r²SCAN run on Zr4AlSi in I422 finished: shear modulus = 74 GPa, Young's modulus = 183 GPa